Computed values

r2SCAN+rVV10 gives a short-circuited Mo(110)/wurtzite Ga0.67Sc0.33N(0001)/Mo(110) capacitor (8 cation planes thick, ordered alloy with zigzag chains of the rarer cation, bcc Mo strained to fit the film, single domain, planes counted from the interface that the polarization points away from) (remark: not checked against measurements; the electrode is strained by up to 5.2%; an interface reacted) an electronic density of states D(E_F) in cation layer 1 of 0.074 per eV per cation, an electronic density of states D(E_F) in cation layer 2 of 0.0072 per eV per cation, an electronic density of states D(E_F) in cation layer 3 of 0.00090 per eV per cation, an electronic density of states D(E_F) in cation layer 4 of 0.00018 per eV per cation, an electronic density of states D(E_F) in cation layer 5 of 0.00047 per eV per cation and an electronic density of states D(E_F) in cation layer 6 of 0.0037 per eV per cation.
r2SCAN+rVV10 gives (001)-oriented polar orthorhombic ZrO2 (space group Pca2_1) between short-circuited (110)-oriented molybdenum electrodes (8 cation planes thick, bcc Mo strained to fit the film, abrupt single-domain model, polarization counted from cubic fluorite, polarized from bottom to top, with one O moved from the film's outermost layer into the electrode at the top interface, one per 80 Å², neutral cell, planes counted from the interface that the polarization points away from) (remark: not checked against measurements) an electronic density of states D(E_F) in cation layer 1 of 0.087 per eV per cation, an electronic density of states D(E_F) in cation layer 2 of 0.0048 per eV per cation, an electronic density of states D(E_F) in cation layer 3 of 0.00026 per eV per cation, an electronic density of states D(E_F) in cation layer 4 of 2.6e-05 per eV per cation, an electronic density of states D(E_F) in cation layer 5 of 5.6e-05 per eV per cation and an electronic density of states D(E_F) in cation layer 6 of 0.00069 per eV per cation.
r2SCAN+rVV10 gives an MFM capacitor of o-phase (Pca21) Hf0.5Zr0.5O2 (001) with its ZrN(001) top and bottom electrodes shorted (8 cation planes thick, ordered alloy, rock-salt ZrN strained to fit the film, abrupt single-domain model, polarization counted from cubic fluorite, polarized from bottom to top, with one O moved from the film's outermost layer into the electrode at the bottom interface, one per 53 Å², neutral cell, planes counted from the interface that the polarization points away from) (remark: not checked against measurements; the defect may be spread over several sites) an electronic density of states D(E_F) in cation layer 1 of 0.061 per eV per cation, an electronic density of states D(E_F) in cation layer 2 of 0.011 per eV per cation, an electronic density of states D(E_F) in cation layer 3 of 0.0012 per eV per cation, an electronic density of states D(E_F) in cation layer 4 of 0.00014 per eV per cation, an electronic density of states D(E_F) in cation layer 5 of 0.00021 per eV per cation and an electronic density of states D(E_F) in cation layer 6 of 0.0023 per eV per cation.
r2SCAN+rVV10 predicts that a shorted capacitor of polar (Pca21) Hf0.5Zr0.5O2 (111) between Pt(111) electrodes (6 cation planes thick, ordered alloy, fcc Pt strained to fit the film, abrupt single-domain model, polarization counted from cubic fluorite, with Y in place of all the outermost cations and 1/2 O removed for each outermost cation at its top interface, polarized toward the top interface, planes counted from the interface that the polarization points away from) (remark: not checked against measurements; an electrode reconstructed) has an electronic density of states D(E_F) in cation layer 1 of 0.030 per eV per cation, an electronic density of states D(E_F) in cation layer 2 of 0.0020 per eV per cation, an electronic density of states D(E_F) in cation layer 3 of 0.00011 per eV per cation, an electronic density of states D(E_F) in cation layer 4 of 8e-05 per eV per cation, an electronic density of states D(E_F) in cation layer 5 of 0.0018 per eV per cation and an electronic density of states D(E_F) in cation layer 6 of 0.053 per eV per cation.
r2SCAN+rVV10 predicts that a shorted capacitor of polar (Pca21) Hf0.5Zr0.5O2 (001) between Cu(111) electrodes (8 cation planes thick, ordered alloy, fcc Cu strained to fit the film, abrupt single-domain model, polarization counted from cubic fluorite, polarized from bottom to top, with one O moved from the film's outermost layer into the electrode at the bottom interface, one per 79 Å², neutral cell, planes counted from the interface that the polarization points away from) (remark: not checked against measurements; the moved atom left the layer that it was put in) has an electronic density of states D(E_F) in cation layer 1 of 0.037 per eV per cation, an electronic density of states D(E_F) in cation layer 2 of 0.0021 per eV per cation, an electronic density of states D(E_F) in cation layer 3 of 0.00013 per eV per cation, an electronic density of states D(E_F) in cation layer 4 of 1.3e-05 per eV per cation, an electronic density of states D(E_F) in cation layer 5 of 4.3e-05 per eV per cation and an electronic density of states D(E_F) in cation layer 6 of 0.00051 per eV per cation.
r2SCAN+rVV10 predicts that a short-circuited Al(111)/wurtzite AlN(0001)/Al(111) capacitor (8 cation planes thick, fcc Al strained to fit the film, abrupt single-domain model, polarized from bottom to top, with one N vacancy in the outermost layer at the top interface, one per 58 Å², neutral cell, planes counted from the interface that the polarization points away from) (remark: not checked against measurements; an electrode reconstructed) has an electronic density of states D(E_F) in cation layer 1 of 0.0035 per eV per cation, an electronic density of states D(E_F) in cation layer 2 of 0.00033 per eV per cation, an electronic density of states D(E_F) in cation layer 3 of 3.4e-05 per eV per cation, an electronic density of states D(E_F) in cation layer 4 of 1.5e-05 per eV per cation, an electronic density of states D(E_F) in cation layer 5 of 7.9e-05 per eV per cation and an electronic density of states D(E_F) in cation layer 6 of 0.00085 per eV per cation.
r2SCAN+rVV10 gives a shorted capacitor of tetragonal (P42/nmc) HfO2 (100) between Ir(110) electrodes (8 cation planes thick, clamped to the polar phase's lattice, pseudocubic indices, fourfold axis in the plane along the polar phase's long axis, fcc Ir strained to fit the film, abrupt single-domain model, planes counted from an interface, mean of both sides) (remark: not checked against measurements) an electronic density of states D(E_F) in cation layer 1 of 0.0785 per eV per cation, an electronic density of states D(E_F) in cation layer 2 of 0.00345 per eV per cation, an electronic density of states D(E_F) in cation layer 3 of 0.00032 per eV per cation and an electronic density of states D(E_F) in cation layer 4 of 2.65e-05 per eV per cation.
r2SCAN+rVV10 predicts that a shorted capacitor of polar (Pca21) Hf0.5Zr0.5O2 (001) between N-ended TiN(111) electrodes (8 cation planes thick, ordered alloy, rock-salt TiN strained to fit the film, abrupt single-domain model, polarization counted from cubic fluorite, with 1 O removed for each outermost cation at its top interface, polarized away from the top interface, planes counted from the interface that the polarization points away from) (remark: not checked against measurements) has an electronic density of states D(E_F) in cation layer 1 of 0.034 per eV per cation, an electronic density of states D(E_F) in cation layer 2 of 0.0022 per eV per cation, an electronic density of states D(E_F) in cation layer 3 of 0.00012 per eV per cation, an electronic density of states D(E_F) in cation layer 4 of 8.9e-06 per eV per cation, an electronic density of states D(E_F) in cation layer 5 of 6.6e-06 per eV per cation and an electronic density of states D(E_F) in cation layer 6 of 6.3e-05 per eV per cation.
r2SCAN+rVV10 predicts that (001)-oriented polar orthorhombic Hf0.5Zr0.5O2 (space group Pca2_1) between short-circuited (110)-oriented molybdenum electrodes (8 cation monolayers, chemically ordered alloy, epitaxially strained bcc Mo, ideal abrupt monodomain, nonpolar reference cubic fluorite, P up from the bottom to the top electrode, single interstitial H between cation planes 7 and 8 (from the bottom), one per 79 Å² of cell area, charge-neutral, planes counted from the interface P points away from (the bottom)) (remark: not checked against measurements) has an electronic density of states D(E_F) in cation layer 1 of 0.095 per eV per cation, an electronic density of states D(E_F) in cation layer 2 of 0.0052 per eV per cation, an electronic density of states D(E_F) in cation layer 3 of 0.00027 per eV per cation, an electronic density of states D(E_F) in cation layer 4 of 2.3e-05 per eV per cation, an electronic density of states D(E_F) in cation layer 5 of 4.4e-05 per eV per cation and an electronic density of states D(E_F) in cation layer 6 of 0.00061 per eV per cation.
r2SCAN+rVV10 gives (111)-oriented polar orthorhombic Hf0.5Zr0.5O2 (space group Pca2_1) between short-circuited (0001)-oriented ruthenium electrodes (6 cation planes thick, ordered alloy, hcp Ru strained to fit the film, abrupt single-domain model, polarization counted from cubic fluorite, with Sn in place of all the outermost cations at its top interface, polarized toward the top interface, planes counted from the interface that the polarization points away from) (remark: not checked against measurements) an electronic density of states D(E_F) in cation layer 1 of 0.083 per eV per cation, an electronic density of states D(E_F) in cation layer 2 of 0.0048 per eV per cation, an electronic density of states D(E_F) in cation layer 3 of 0.00023 per eV per cation, an electronic density of states D(E_F) in cation layer 4 of 0.00036 per eV per cation, an electronic density of states D(E_F) in cation layer 5 of 0.0069 per eV per cation and an electronic density of states D(E_F) in cation layer 6 of 0.078 per eV per cation.
r2SCAN+rVV10 predicts that a shorted capacitor of polar (Pca21) ZrO2 (001) between Ti-ended TiN(111) electrodes (8 cation planes thick, rock-salt TiN strained to fit the film, abrupt single-domain model, polarization counted from cubic fluorite, with 1/2 O removed and 1/2 N added for each outermost cation at its top interface, polarized toward the top interface, planes counted from the interface that the polarization points away from) (remark: not checked against measurements) has an electronic density of states D(E_F) in cation layer 1 of 0.25 per eV per cation, an electronic density of states D(E_F) in cation layer 2 of 0.021 per eV per cation, an electronic density of states D(E_F) in cation layer 3 of 0.0032 per eV per cation, an electronic density of states D(E_F) in cation layer 4 of 0.0023 per eV per cation, an electronic density of states D(E_F) in cation layer 5 of 0.010 per eV per cation and an electronic density of states D(E_F) in cation layer 6 of 0.10 per eV per cation.
r2SCAN+rVV10 predicts that a wurtzite-type AlN(0001) layer contacted on both sides by grounded RhAl(110) electrodes (8 cation planes thick, CsCl-type RhAl strained to fit the film, abrupt single-domain model, polarized from bottom to top, with one N vacancy in the outermost layer at the bottom interface, one per 83 Å², neutral cell, planes counted from the interface that the polarization points away from) (remark: not checked against measurements; the electrode is strained by up to 6.4%; an electrode reconstructed) has an electronic density of states D(E_F) in cation layer 1 of 0.0073 per eV per cation, an electronic density of states D(E_F) in cation layer 2 of 0.00092 per eV per cation, an electronic density of states D(E_F) in cation layer 3 of 8.6e-05 per eV per cation, an electronic density of states D(E_F) in cation layer 4 of 1.4e-05 per eV per cation, an electronic density of states D(E_F) in cation layer 5 of 4.1e-05 per eV per cation and an electronic density of states D(E_F) in cation layer 6 of 0.00030 per eV per cation.